Calculated properties

crystal; space group; case; theory; E_f [eV/atom]
EuCdSi; No. 189; -; r²SCAN; -0.47
YRe2SiC; No. 63; -; PBE; -0.46
PdIn2Se4; C2/m; -; r²SCAN+rVV10; -0.52
LaSiP3; No. 4; -; r²SCAN; -0.87
NaTlSe2; No. 122; non-spin-polarized; PBE; -0.56
nickel(III) phosphate; No. 15; -; r²SCAN+rVV10; -1.81
KCuMn3S4; No. 46; non-spin-polarized; PBE; -0.57
Lu2MnSi4; No. 38; -; r²SCAN; -0.49